r2SCAN predicts that PdSbSe (P213) has a CIE L* of 73, a CIE 1976 a* coordinate of 3, a CIELAB b* of -4 and a C* (CIELAB color) of 5.
r2SCAN predicts that the praseodymium copper sulfide PrCuS2 (P2_1/c) has an effective mass of electrons of 0.49 mₑ.
r²SCAN+U+rVV10 gives the potassium thallium iron chloride K3TlFe2Cl9 (Cm) a ΔHf of -1.55 eV/atom.
r2SCAN gives Ti2Fe2Ir2GaAl (P-4m2) a 3d orbital population per Ti atom (occupied states) of 2.9, a centre of gravity of the occupied Ti 3d states with respect to the top of the valence band of -2.91 eV, a 3d orbital population per Fe atom (occupied states) of 7.0, a centre of gravity of the occupied Fe 3d states with respect to the top of the valence band of -1.66 eV, a 5d orbital population per Ir atom (occupied states) of 8.0 and a centre of gravity of the occupied Ir 5d states with respect to the top of the valence band of -3.88 eV.
r2SCAN gives GdNi2Sn2 (P4/nmm) a ΔHf of -0.50 eV/atom.
r2SCAN gives the barium copper germanide BaCuGe2 (R-3m) a reflectance at a wavelength of 450 nm of 51 %, a reflectance at a wavelength of 550 nm of 48 %, a reflectance at a wavelength of 633 nm of 49 % and a reflectance at a wavelength of 650 nm of 49 %.
r²SCAN+U gives Ni2SbO3 (P-1) a mh* (11° from c) of 1.8 mₑ, a hole eff. mass (22° from a) of 3.7 mₑ and an effective hole mass at 11 degrees from the direction perpendicular to the a–c plane of 10 mₑ.
r²SCAN shifted to the HSE06 gap + spin-orbit coupling gives RbTlCa2F6 (Fm-3m) an energy at which direct absorption first reaches 10 per micrometre of 6.20 eV, a direct optical absorption coefficient α at λ = 589 nm of 0.00 per μm and an ideal solar cell efficiency for a 0.5 μm thick absorber with direct absorption only of 0.0 %.
r2SCAN predicts that BaMgCuSn2 intermetallic (I-4m2) has an absorption cross section per unit volume of a small sphere in water from 400 to 700 nm of 15 μm²/μm³ and an absorption cross section per unit volume of a small sphere in water from 700 to 1350 nm of 7.4 μm²/μm³.
r²SCAN+U predicts that the rubidium potassium plutonium iodide RbK2PuI6 (R3) has a centre of gravity of the occupied Pu 5f states with respect to the top of the valence band of -0.66 eV, a 5p orbital population per I atom (occupied states) of 5.5 and a centre of gravity of the occupied I 5p states with respect to the top of the valence band of -1.09 eV.
r2SCAN predicts that La3Al4Ge4 (C2/m) has a Re εr at 633 nm wavelength of -2.8 and an imaginary part of the relative permittivity at 633 nm of 18.
r²SCAN+rVV10 predicts that Rb3K3Te2S4 (P-62m) has a NN S–S separation of 2.14 Å, a NN Te–Te separation of 2.78 Å, a nearest-neighbour bond length d(K–S) of 3.14 Å and a nearest-neighbour bond length d(Rb–S) of 3.46 Å.
r²SCAN+rVV10 predicts that C11H17Cl3O4 (P21) has a splitting of the top two valence bands of 0.00 eV.
HSE06 gives Ba3GeTe4 (Pmn2_1) a computed smallest valence-to-conduction band separation at the same k-point of 2.49 eV, a computed band gap with SOC of 2.05 eV and a computed SOC-corrected minimum direct gap of 2.26 eV.
r2SCAN predicts that Cu8As2P (Immm) has a Vzz(As) of 3.83 ×10²¹ V/m², a quadrupole asymmetry parameter for arsenic of 0.27, a magnitude of the As quadrupole coupling constant of 28.8 MHz, a maximum arsenic nuclear quadrupole resonance (NQR) frequency of 14.6 MHz, a Vzz(P) of -1.75 ×10²¹ V/m² and a quadrupole asymmetry parameter for phosphorus of 0.55.
r2SCAN predicts that ScAg5Zn2 intermetallic (Amm2) has an electronic DOS at the Fermi energy of 0.68 per eV per atom.